compound  symmetry  method  result
Y<sub>2</sub>InCl<sub>7</sub>  Pnma  r2SCAN+rVV10  number of electrons in occupied 4d states per Y atom 1.6; number of electrons in occupied 5s states per In atom 2.0; VBM-referenced center of mass of the occupied In 5s partial DOS -1.34 eV; number of electrons in occupied 5p states per In atom 0.6; number of electrons in occupied 3p states per Cl atom 5.4; VBM-referenced center of mass of the occupied Cl 3p partial DOS -2.10 eV
Ba<sub>2</sub>Zn<sub>3</sub>In<sub>5</sub>  P-4m2  DFT (r2SCAN)  number of electrons in occupied 5p states per Ba atom 6.0; Ba 5p-band center vs. E<sub>F</sub> (occupied states) -13.81 eV; number of electrons in occupied 3d states per Zn atom 10; Zn 3d-band center vs. E<sub>F</sub> (occupied states) -7.32 eV; number of electrons in occupied 5s states per In atom 1.3; In 5s-band center vs. E<sub>F</sub> (occupied states) -5.45 eV
SrBe2N2  I4/mcm  DFT (r2SCAN)  number of electrons in occupied 2p states per N atom 4.5; VBM-referenced center of mass of the occupied N 2p partial DOS -2.06 eV
KMnPaSe<sub>4</sub>  P2<sub>1</sub>/m  r2SCAN+rVV10  number of electrons in occupied 3p states per K atom 6.0; VBM-referenced center of mass of the occupied K 3p partial DOS -14.13 eV; number of electrons in occupied 3d states per Mn atom 5.3; VBM-referenced center of mass of the occupied Mn 3d partial DOS -3.09 eV; number of electrons in occupied 6d states per Pa atom 2.7; number of electrons in occupied 5f states per Pa atom 1.7
NaTlP2O7  P-1  DFT (r2SCAN)  number of electrons in occupied 6s states per Tl atom 0.7; VBM-referenced center of mass of the occupied Tl 6s partial DOS -6.14 eV; number of electrons in occupied 6p states per Tl atom 0.7; VBM-referenced center of mass of the occupied Tl 6p partial DOS -4.36 eV; number of electrons in occupied 3p states per P atom 1.1; VBM-referenced center of mass of the occupied P 3p partial DOS -5.18 eV
Gd3MnAlS7  P63  DFT (r2SCAN)  number of electrons in occupied 5d states per Gd atom 1.8; number of electrons in occupied 4f states per Gd atom 7.1; VBM-referenced center of mass of the occupied Gd 4f partial DOS -5.04 eV; number of electrons in occupied 3d states per Mn atom 5.3; VBM-referenced center of mass of the occupied Mn 3d partial DOS -2.68 eV; number of electrons in occupied 3p states per Al atom 1.6
Ta<sub>3</sub>W  Pm-3n  DFT (r2SCAN)  number of electrons in occupied 5d states per Ta atom 4.0; Ta 5d-band center vs. E<sub>F</sub> (occupied states) -1.98 eV; number of electrons in occupied 5d states per W atom 5.0; W 5d-band center vs. E<sub>F</sub> (occupied states) -1.93 eV
Au12In3Sn  Pmm2  DFT (r2SCAN)  number of electrons in occupied 5s states per Sn atom 1.7; Sn 5s-band center vs. E<sub>F</sub> (occupied states) -7.15 eV; number of electrons in occupied 5p states per Sn atom 2.8; Sn 5p-band center vs. E<sub>F</sub> (occupied states) -4.17 eV
Ag3GaAl6  P-3m1  DFT (r2SCAN)  number of electrons in occupied 3p states per Al atom 2.2; Al 3p-band center vs. E<sub>F</sub> (occupied states) -4.34 eV
CsSb2F7  C2/c  DFT (r2SCAN)  number of electrons in occupied 2p states per F atom 5.6; VBM-referenced center of mass of the occupied F 2p partial DOS -3.08 eV
La<sub>3</sub>AgGa<sub>2</sub>  P4/mmm  DFT (r2SCAN)  number of electrons in occupied 4s states per Ga atom 1.2; Ga 4s-band center vs. E<sub>F</sub> (occupied states) -5.81 eV; number of electrons in occupied 4p states per Ga atom 1.9; Ga 4p-band center vs. E<sub>F</sub> (occupied states) -1.33 eV
Co(SCN)<sub>2</sub> (cobalt thiocyanate)  C2/m  r2SCAN+rVV10  number of electrons in occupied 3p states per S atom 4.2; VBM-referenced center of mass of the occupied S 3p partial DOS -3.44 eV